DFT results

Se substituting for Si at the interstitial-type Frank partial in Si (space group Fd-3m) (Burgers vector 1/3⟨111⟩, line along ⟨110⟩, fault plane (111), core structure: 5/7 ring, with every atom fourfold, one defect per 15.4 Å of line) was studied in dielectric-dependent r2SCAN hybrid on r2SCAN geometries (remark: the same calculation in r2SCAN missed its lab check), where its defect–dislocation binding energy at midgap EF, q = 0 at the core and q = +1 in the bulk, positive for attraction equals 1.37 eV.